First-principles data

clean RuAl(110), surface Ru atom (bonded to 6 Al and 4 Ru, and to 2 C of the adsorbate; 0.1 Å above the adsorbate-free surface's top heavy atom; one of 2 alike) beside intact adsorbed benzotriazole, coverage 1.00 per nm²
functional: PBEsol ΔSCF on r²SCAN+rVV10 geometries
remark: its lab check passed, but had no case like this
XPS chemical shift of Ru 3d5/2 from the substrate component: 0.26 eV